First-principles data

Formula  Space group  System  Method  Remark  Surface energy σ [J/m^2]
orthorhombic barium chloride(0 0 1) slab  No. 62  t$_{film}$ = 4.7 Å  rev-vdW-DF2  doubtful: it includes the strain energy of another functional's geometry  0.28
tetragonal CuBS$_2$(1 1 0) slab  No. 122  t$_{film}$ = 5.3 Å  DFT (PBE)  doubtful: it includes the strain energy of another functional's geometry  0.22
Ga2TeSe  R-3m  (11-20) surface, 5.9 Å film  DFT (PBEsol)  -  0.51
monoclinic Ti$_5$NbN$_6$(1 0 0) slab  No. 12  t$_{film}$ = 6.4 Å  MACE-MPA-0 (machine-learned potential)  -  1.35
L10 AuCu(1 1 0) slab  No. 123  t$_{film}$ = 10.1 Å  DFT (PBEsol)  doubtful: it includes the strain energy of another functional's geometry  1.46
orthorhombic Ta$_2$NbGe$_6$(0 0 1) slab  No. 21  t$_{film}$ = 20.3 Å  vdW-DF-cx  doubtful: it includes the strain energy of another functional's geometry  2.07
orthorhombic CoNiGe$_2$(0 1 0) slab  No. 26  t$_{film}$ = 17.8 Å  DFT (LDA)  doubtful: it includes the strain energy of another functional's geometry  2.23
orthorhombic CoNiB$_2$(1 0 0) slab  No. 31  t$_{film}$ = 5.9 Å  r²SCAN+rVV10  doubtful: it includes the strain energy of another functional's geometry  3.32